Q: What does LAK ΔSCF on r2SCAN geometries give for a Zn atom (neighbours O at 1.89, 1.95, 2.01 and 2.04 Å; nearest metal In at 2.99 Å; 3.77 Å from the defect) at interstitial H (charge +1; as a hydroxyl; nearest metals Ga at 2.3 Å, In at 2.6 Å, Ga at 2.6 Å, Zn at 2.7 Å and Ga at 2.9 Å) in amorphous InGaZnO4 (remark: not checked against measurements; a learned potential made the glass; without the cell's charged background, about 0.2 eV higher per unit of positive charge)?
A: The Zn 2p core-level binding energy shift relative to the Zn average in the defect-free film is -0.25 eV.

Task: estimate the rev-vdW-DF2 result for surface-bound CH<sub>3</sub>N on silicon-terminated Mo<sub>3</sub>Si(110).
Answer: shortest interfacial N–Si bond, adsorbate N to surface Si 1.77 Å, shortest interfacial N–Mo bond, adsorbate N to surface Mo 2.15 Å, d_C–H of the adsorbed species 1.10 Å and d_C–N of the adsorbed species 1.46 Å

Q: What does r2SCAN on HSE06 geometries give for La substituting for Hf in ordered Hf<sub>0.5</sub>Zr<sub>0.5</sub>O<sub>2</sub> (space group #7) (polar orthorhombic phase, Hf and Zr in alternate (001) planes, charge 0, spin 1/2, about C1 symmetry, nucleus: Zr with 7 O at 2.05 to 2.23 Å, 3.18 Å from the atom with the most spin) (remark: a lower, rearranged state exists; the defect's images may have set the spin's place; the isotropic part is numerically unsure by about 3 MHz; the isotropic part lacks core polarization; in a test radical the isotropic part was over 25% off the all-electron value)?
A: The isotropic ⁹¹Zr HFCC is 4.78 MHz.

Q: What does B2GP-PLYP-D3(BJ)//ωB97X-D3(BJ) give for the gas-phase dissociative ionization e⁻ + Bi(NMe2) → Bi + NMe2⁺ + 2 e⁻ (remark: not checked against measurements; a ground state's spin is unsure; the ion is taken intact, though it has a lower isomer)?
A: The thermodynamic threshold energy at 0 K is 10.42 eV.

Q: What does r2SCAN+rVV10 give for a short-circuited Mo(110)/ZrO<sub>2</sub>(100)/Mo(110) capacitor with a tetragonal (P42/nmc) film (8 cation planes thick, clamped to the polar phase's lattice, pseudocubic indices, fourfold axis in the plane along the polar phase's long axis, bcc Mo strained to fit the film, abrupt single-domain model) (remark: the same calculation in HSE06 missed its lab check)?
A: The n-type Schottky barrier height Φ<sub>Bn</sub> (mean of the two interfaces) is 0.88 eV and the Φ<sub>Bp</sub> (mean of top and bottom interfaces) is 3.75 eV.

Q: What does rev-vdW-DF2 give for an ordered monolayer of the phosphonic acid C11H23O3P (R-PO(OH)2 → RPO3H* + H*, R = undec-10-enyl, H* on a surface anion) on uncoated Cu<sub>2</sub>O(111) substrate (grafting density 3.23 molecules/nm², 1 per simulation cell) (remark: this kind of calculation missed its lab check; a non-stoichiometric surface may be more stable; includes a rearrangement of the surface)?
A: The z<sub>max</sub>(molecules) − z<sub>max</sub>(uncoated surface), excluding H atoms is 11.5 Å.

Task: estimate the HSE06 on r2SCAN+rVV10 geometries result for calcium-doped Hf<sub>0.5</sub>Zr<sub>0.5</sub>O<sub>2</sub> in the polar Pca2_1 phase, Ca on 3.12% of cation sites with compensating V_O on 1.56% of O sites ((001)-oriented film at -1% epitaxial strain, biaxial, one Zr<sub>16</sub>Hf<sub>15</sub>CaO<sub>63</sub> special quasirandom structure, uniform switching through the t-phase).
Answer: theoretical band gap (at the transition state) 5.53 eV

Q: What does HSE06 give for W at an interstitial site in wurtzite gallium mononitride (total magnetic moment 2 μB for q = +2 and 1 μB for q = +1, metastable configuration at q = +1) (remark: such values missed their lab check)?
A: The luminescence band width at 0 K for capture of a hole by the defect with charge +1 is 0.37 eV.